DFT results

* ordered PbMo0.5W0.5O4 in I-4, tetragonal: r²SCAN harmonic mean of the directional hole effective masses 1.348 m0
* beta-Ga2O3: HSEsol computed electronic band gap 4.02 eV [measured: band gap 4.8 eV (approximate)]
* Na2Be2O3 in P2_1/c, monoclinic: r²SCAN mean atomic volume 8.9 Å^3/atom
* ordered Sn1.5Ge0.5SiN4 in Pm, monoclinic, neutral Sn vacancy defect (VSn) (site 2 of 3), relative to the pure elements, supercell of 28 atoms: PET-OMat-S+D3(BJ) (machine-learned potential) energy of formation 7.96 eV
* r-BN in R3m: LDA electron effective mass m* 0.49 m0
* ordered In0.5GaAl0.5O3 in Cm, monoclinic: SevenNet-0 (machine-learned potential) mean atomic volume 11.5 Å^3/atom
* SnCuO2 in P4mm, tetragonal, 2D sheet, 3 layers thick: PBE+D3(BJ) (remark: doubtful) density of states N(E) averaged over approximately EF ± 0.2 eV 0.364 states/eV per atom
* rammelsbergite (NiAs2): GGA-PBEsol lattice constant a 4.715 angstrom, lattice parameter b 5.755 angstrom, cell parameter along the c axis 3.535 angstrom, mass per unit volume 7.220 g/cm^3, nearest-neighbor distance averaged over all atoms 2.329 angstrom, minimum atomic pair distance r_min 2.329 angstrom [measured: a = 4.79 Å (oP6, on the paper's own axes), density 7.091 g/cm³ (rammelsbergite, X-ray density)]
* ordered Mg0.25Cd0.25Zn0.5S in P3m1, trigonal, (11-20) facet, film thickness 5.9 Å: GGA-PBE VBM depth below vacuum 6.21 eV
* Au, (111) facet, film thickness 7.1 Å: WC (remark: doubtful: it includes the strain energy of another functional's geometry) E_surf 1.01 J/m2 [measured: Au (Fm-3m): mean surface energy 1.35 J/m² (solid-vapor interface)]
* TaNbC, thin film exposing the (11-20) face, roughly 9 angstroms thick: r²SCAN WF 3.45 eV
* 2H-WSe2 in P6_3/mmc, hexagonal: PBE0 computed largest spacing between adjacent energy levels near the Fermi level 2.138 eV, computed gap between the highest occupied and lowest unoccupied levels 2.138 eV [measured: band gap 1.22 eV (indirect)]